First-principles data

Within r2SCAN meta-GGA, a Ga atom (bonded to 5 O; 2.94 Å from the defect) at an O vacancy holding one H (charge +1; as H on metal; the missing O was bonded to 3 Ga; nearest metals Ga at 1.9 Å, Ga at 2.2 Å, Ga at 2.6 Å, Ga at 2.7 Å and Ga at 2.9 Å) in amorphous-phase Ga2O3 (remark: such values missed their lab check; a learned potential made the glass) is found to have a ⁷¹Ga quadrupole coupling C_Q (eQV_zz/h) of 16.9 MHz and a η_Q of 0.61.

Within r2SCAN meta-GGA, a Ga atom (bonded to 5 O at 1.85 to 2.04 Å) in amorphous 1:4:1 indium-gallium-zinc oxide (defect-free, quenched sample 5) (remark: such values missed their lab check; a learned potential made the glass) is found to have a ⁷¹Ga quadrupole coupling C_Q (eQV_zz/h) of -14.6 MHz and a η_Q of 0.78.